ωB97M-V//ωB97X-D3(BJ) gives the gas-phase dissociative electron attachment e⁻ + Ru(allyl)Br → Ru(allyl)⁻ + Br (remark: not checked against measurements; a ground state's spin is unsure; spin-contaminated; lacks the spin-orbit correction) a 0 K thermochemical limit for the reaction of 3.35 eV.
r²SCAN-D4//ωB97X-D3(BJ) gives the gas-phase dissociative ionization e⁻ + SiCl(OMe)3 → Si(OMe)3⁺ + Cl + 2 e⁻ (remark: not checked against measurements) a 0 K thermochemical limit for the reaction of 11.25 eV.
ωB97M-V//ωB97X-D3(BJ) predicts that the gas-phase dissociative electron attachment e⁻ + Ti(iPr)(OMe)3 → Ti(OMe)3 + iPr⁻ (remark: not checked against measurements) has a 0 K thermochemical limit for the reaction of 2.30 eV.
PBE0-D3(BJ)//ωB97X-D3(BJ) gives dissociative electron capture by gaseous NiCl2(NH3) to give NiCl(NH3)⁻ and atomic chlorine (remark: not checked against measurements; a ground state's spin is unsure) a 0 K thermochemical limit for the reaction of 2.94 eV.